Simulation summary

trigonal sodium lithium niobium bromide (NaLiNbBr6) (P-31c); r2SCAN+rVV10; computed bandgap 0.23 eV